The Al_{Si}–Al_{Si} center in 4H-carborundum in P63mc (4H polytype, charge 0, spin 1, on the quasi-cubic site of Si and the quasi-cubic site of Si, about Cs symmetry, nucleus: Si with 4 C at 1.84 to 1.89 Å, 1.84 Å from the atom with the most spin) was studied in hybrid DFT (HSE06) (remark: the ground state is unsure; probably depends on the cell's size; the isotropic part lacks core polarization), where its Fermi-contact hyperfine coupling a for silicon-29 equals 15.3 MHz and its anisotropic ²⁹Si hyperfine constant b (A∥ = a + 2b) equals -0.66 MHz.
Within DD-PBE0 on HSE06 geometries, the Sb_{Si}–Au_{Si} center in diamond cubic elemental silicon (charge -1, spin 1/2, about Cs symmetry, nucleus: Si with 4 Si at 2.34 to 2.36 Å, 5.82 Å from the atom with the most spin, mean of 2 alike) (remark: the isotropic part lacks core polarization) is found to have a Fermi-contact hyperfine coupling a for silicon-29 of -10.4 MHz and an anisotropic ²⁹Si hyperfine constant b (A∥ = a + 2b) of -1.98 MHz.
Within DD-PBE0 on HSE06 geometries, the P_{Si}–F_{O} center in zircon-type hafnium(IV) silicate (charge +1, spin 1/2, about Cs symmetry, nucleus: Si with 4 O at 1.62 to 1.65 Å, 2.71 Å from the atom with the most spin) (remark: this charge is never the stable one; the isotropic part lacks core polarization) is found to have a Fermi-contact hyperfine coupling a for silicon-29 of 17.3 MHz and an anisotropic ²⁹Si hyperfine constant b (A∥ = a + 2b) of -1.02 MHz.